The band of the symmetric Ru-C stretch of C bonded to O and Ru (mixed with the skeletal bend at CH bonded to two C and Ru; skeletal bend at C bonded to O and Ru; one mode per cell) at the reacting site after the step Ru(chd)(CO)3 → Ru(chd)(CO)2* + CO (chd = 1,3-cyclohexadiene) on α-cristobalite SiO2(101) with 4.9 single silanols per nm² (1.6 nm² cell) was studied in GGA-PBEsol (remark: not checked against measurements; the product may have lower forms), where its infrared intensity (per cell, field normal to the surface) equals 2.0 km/mol.